DFT results

Calculations on the Ni_Ca defect in Cu₂CaO₃ (Pmmn, orthorhombic) (1/8 substitution) with HSE06 hybrid DFT (remark: doubtful) yield a total magnetic moment per cell of 10 Bohr magnetons. Calculations on Sn₂Al₂AgLiSe₈ (Imm2, orthorhombic) with OFR2 (remark: doubtful: it includes the strain energy of another functional's geometry) yield an AgAlSnSe₄–LiAlSnSe₄ mixing energy (Imma endmembers as reference) of -0.328 meV/atom. Calculations on the BiCuO₂ (010) surface (C2/m, monoclinic) (7.2 Å slab) with AM05 yield an electron affinity of 3.1 eV. With DFT (PBEsol), we obtain for the InTl₄I₅ (010) surface (Immm, orthorhombic) (3.4 Å slab) a calculated band gap of 2.3 eV.